Calculated properties

formula  system  functional  remark  ¹⁷O NMR quadrupolar coupling parameter C_Q [MHz]
amorphous InGaZnO4 of low density (5.53 g/cm³)  O atom (bonded to 1 In, 1 Ga and 1 Zn; to 1 In, 1 Ga and 2 Zn without the defect; 2.98 Å from the defect) at an O vacancy (charge +2; the missing O was bonded to 2 In and 1 Ga; nearest metals In at 2.4 Å, In at 2.5 Å, Ga at 2.9 Å, Ga at 3.0 Å and Zn at 3.1 Å)  LAK on r2SCAN geometries  such values missed their lab check; a learned potential made the glass  5.04